Computed values

[VOF2(OH)(H2O)2](aq) + HF(aq) = [VOF3(H2O)2](aq) + H2O by ωB97M-V/SMD//B3LYP-D4 with no outer waters (remark: not checked against measurements, and ωB97M-V/SMD's mean absolute error on binding constants is 8.1 log units) -> log10 of the equilibrium constant at 25 °C 4.2, standard Gibbs energy of reaction at 25 °C -23.9 kJ/mol